Q: What does ωB97X-D3(BJ) give for gaseous Cu(PF3)⁺ (singlet, cation of: (trifluorophosphine)copper)?
A: The interatomic distance d(Cu-P) is 2.226 Å.

Q: What does ωB97X-D3(BJ) give for gaseous Cu(PH3)⁺ (singlet, cation of: (phosphine)copper)?
A: The interatomic distance d(Cu-P) is 2.224 Å.